Computed values

Task: estimate the HSEsol result for Th3P4-type zirconium(IV) nitride.
Answer: ΔEf -1.77 eV per atom